We ran r2SCAN+rVV10 on the band of the bend of OH bonded to Si (mixed with the Si-O stretch of OH bonded to Si; one mode per cell) at the reacting site before the step O-Hf(OMe)3* → O-HfH(OMe)2* + H2C=O (earlier: Hf(OMe)4 monomer binds at O-H and loses OMe as MeOH) on α-cristobalite SiO2(101) with 4.9 single silanols per nm² (1.6 nm² cell) (remark: not checked against measurements) and found that its out-of-plane IR intensity per cell is 51 km/mol.